r²SCAN+rVV10 predicts that Mg (0001) (P63/mmc) grown on V2AlC (0001) (P63/mmc) has a work of separation of 2.71 J/m², a shortest distance across of 2.68 Å and a contact potential of -1.02 eV. r²SCAN+rVV10 predicts that P21/m MoTe2(001) on Fm-3m Ir(111) has a work of separation of 1.67 J/m², a shortest distance across of 2.63 Å and a contact potential of -0.806 eV. r²SCAN+rVV10 predicts that R3c BiAlO3(11-20) on Cmc21 Ge2ON2(110) has a work of separation of 1.73 J/m², a shortest distance across of 1.75 Å and an interface dipole of -0.796 eV. r²SCAN+rVV10 predicts that ZrO2 (001) (P42/nmc) grown on BaSe (100) (Fm-3m), lattice match 2 has a work of separation of 0.527 J/m², a shortest distance across of 2.70 Å and an interface dipole of 1.14 eV. r²SCAN+rVV10 predicts that CuAl (11-2) (C2/m) grown on RbNdS2 (10-14) (R-3m) (remark: this method failed a lab check: work of separation) has a work of separation of 0.880 J/m². r²SCAN+rVV10 gives AgTaF6 (001) (P42/mcm) grown on Ba3SiO5 (001) (I4/mcm) a work of separation of 1.44 J/m², a shortest distance across of 2.16 Å and an interface dipole of 2.12 eV. r²SCAN+rVV10 gives Ir (100) (Fm-3m) grown on RhTe (10-10) (P63/mmc) a work of separation of 2.88 J/m², a shortest distance across of 2.46 Å and a contact potential of 0.907 eV. r²SCAN+rVV10 predicts that Mn3Ga (112) (I4/mmm) grown on FePt (101) (P4/mmm) has a work of separation of 3.95 J/m², a shortest distance across of 2.63 Å and a contact potential of -0.202 eV. r²SCAN+rVV10 gives Fm-3m Li3Sb(110) on Fm-3m CrN(100) a work of separation of 0.901 J/m², a shortest distance across of 1.94 Å and an interface dipole of 0.310 eV. r²SCAN+rVV10 predicts that Hf5Te4 (110) (I4/m) grown on Bi2Ti4O11 (100) (C2/c) (remark: this method failed a lab check: work of separation) has a work of separation of 0.817 J/m². r²SCAN+rVV10 predicts that Ti (0001) (P63/mmc) grown on NdB6 (111) (Pm-3m) has a work of separation of 4.23 J/m², a shortest distance across of 2.39 Å and a contact potential of 0.586 eV. r²SCAN+rVV10 gives MoO3 (100) (Pnma) grown on BiOF (001) (P4/nmm) a work of separation of 0.275 J/m², a shortest distance across of 3.03 Å and an interface dipole of 0.183 eV. r²SCAN+rVV10 gives PbSe (110) (Fm-3m) grown on SiO2 (01-11) (P3221) a work of separation of 0.257 J/m², a shortest distance across of 2.13 Å and an interface dipole of -0.927 eV. r²SCAN+rVV10 gives KI (100) (Fm-3m) grown on CsS (101) (Immm) a work of separation of 0.254 J/m², a shortest distance across of 3.24 Å and an interface dipole of 1.75 eV. r²SCAN+rVV10 predicts that GaP (110) (F-43m) grown on WO3 (001) (P4/nmm), lattice match 2 has a work of separation of 0.579 J/m², a shortest distance across of 1.61 Å and an interface dipole of -1.47 eV. r²SCAN+rVV10 predicts that the interface between Cu (001) and VC (001) (rock salt type) has a work of separation of 2.45 J/m², a work of adhesion (at most twice the metal's surface energy) of 2.45 J/m², a contact angle of 77.8 degrees and a spacing of 1.98 Å. r²SCAN+rVV10 predicts that BL NbO2I has a work of separation of 0.272 J/m², a shear stiffness of 15.9 GPa/nm and a gap between the layers' outermost nuclei of 3.15 Å. r²SCAN+rVV10 gives NdRhO3 (001) (Pnma) grown on HgCdTe2 (100) (P-4m2) [zincblende (110)] a work of separation of 0.817 J/m², a shortest distance across of 2.17 Å and an interface dipole of -0.141 eV. r²SCAN+rVV10 gives Ca4P2O (001) (I4/mmm) grown on HfSe3 (001) (P21/m) a work of separation of 0.674 J/m², a shortest distance across of 2.96 Å and an interface dipole of -1.53 eV. r²SCAN+rVV10 gives the interface between Ti (0001) and AlF3 (01−12) (rhombohedral trifluoride type) (remark: this method failed a lab check: a work of adhesion's change between two substrates) a work of separation of 1.39 J/m², a work of adhesion (at most twice the metal's surface energy) of 1.39 J/m² and a contact angle of 115 degrees. r²SCAN+rVV10 predicts that R-3m LiPb(01-12) on I-42d AgAlS2(101) (remark: this method failed a lab check: work of separation) has a work of separation of 0.923 J/m². r²SCAN+rVV10 gives Li2Se (110) (Fm-3m) grown on PbTiO3 (100) (P4mm) a work of separation of 0.985 J/m², a shortest distance across of 2.07 Å and an interface dipole of 0.899 eV. r²SCAN+rVV10 gives InSe (0001) (P-6m2) grown on Al2TiO5 (010) (Cmcm) a work of separation of 0.298 J/m², a shortest distance across of 3.10 Å and an interface dipole of 0.0366 eV. r²SCAN+rVV10 gives the interface between Co (0001) and Sr-ended SrHfO3 (101) (orthorhombic perovskite type) (remark: this method failed a lab check: a work of adhesion's change between two substrates) a work of separation of 1.54 J/m², a work of adhesion (at most twice the metal's surface energy) of 1.54 J/m² and a contact angle of 113 degrees.